{"compound": "orthorhombic strontium selenate (SrSeO4)", "space_group": "Cmcm", "system": "(100) face, slab thickness = 11.2 Å", "method": "PBEsol", "electron affinity χ [eV]": 3.69}